DFT results

When VTe3 in Cmcm, orthorhombic is calculated with rev-vdW-DF2, the density of states within about 0.2 eV of the Fermi level is 0.532 states/eV per atom.
When Rb2KAs in P63/mmc, hexagonal ((0001) biaxial strain, ε = +0.5%) is calculated with DFT-HSE06, the strain normal to the (0001) plane is -0.223 %.